PBEsol predicts that CaCu5-type Co<sub>5</sub>Y has an a of 4.839 Å and a cell length c of 3.896 Å. When it is measured, a = 4.935, c = 3.955 Å (CaCu5 type).

PBE+D3(BJ) gives the As<sub>Te</sub> defect (site 2 of 4) in trigonal ordered In<sub>0.25</sub>Ga<sub>0.75</sub>Te in P3m1 (1 in 16) an a of 4.143 Å, a cell length c of 16.36 Å, a mean distance between the dopant and its 3 nearest neighbours of 2.602 Å and a change in average atomic volume of -2.125 %.

PBEsol predicts that O substituting for N (next to 1 Al, 1 In and 4 Sc) in AlSc2InN4 in I4/mmm (1 in 16) has an a of 4.421 Å, a cell length c of 8.897 Å, a mean distance between the dopant and its 6 nearest neighbours of 2.273 Å and a change in average atomic volume of 0.008 %.

PBE predicts that Si substituting for In (site 3 of 6) in In6AlP5As2 in R3m (16.7% Si) has an a of 4.195 Å, a cell length c of 70.36 Å, a mean distance between the dopant and its 4 nearest neighbours of 2.446 Å and a change in average atomic volume of -3.460 %.